Calculated properties

IrNiGe [#31] by DFT (PBE) (remark: doubtful: it includes the strain energy of another functional's geometry) -> formation energy per atom -0.18 eV atom⁻¹
D022 TaAl3 by DFT (PBEsol) -> lowest Γ-point phonon frequency excluding acoustic modes (imaginary reported as negative) 162.3 cm⁻¹
BaMgBiCl [#129], pressurized to 1 GPa by DFT (PBEsol) -> volume strain εV -3.554 %
TiIrO4 [I-4m2], +2% uniaxial strain along [110] by SCAN -> near-Fermi-level density of states (DOS, window half-width ≈ 0.2 eV) 0.587 states/eV per atom